Simulation summary

We ran B3LYP-D4/C-PCM with no outer waters on the [Mo(H$_{2}$PO$_{4}$)(H$_{2}$O)$_{5}$]²⁺ complex in water (octahedral, quartet, ligand bound by 1 phosphoryl O, protonated at phosphoryl O ×2; ligand, in any protonation state: phosphate) and found that its bond length from Mo to the ligand's phosphoryl O is 2.070 Å, its shortest Mo–O(aqua) bond length is 2.141 Å and its greatest molybdenum–oxygen bond length to an aqua ligand is 2.158 Å.